First-principles data

| Formula | Symmetry | Functional | Result |
|---|---|---|---|
| orthorhombic ZnAuLa₂ | Pmma, No. 51 | r2SCAN | computed band gap with spin-orbit coupling 0.00 eV |
| monoclinic SrFe₂Se₄O₁₂ | P2/m, No. 10 | r2SCAN+U | bulk over shear modulus 1.69; longitudinal sound speed 4.74 km/s; transverse sound speed 2.73 km/s; mean sound speed 3.03 km/s; Debye temperature 369 K; minimum lattice thermal conductivity 0.95 W/(m K) |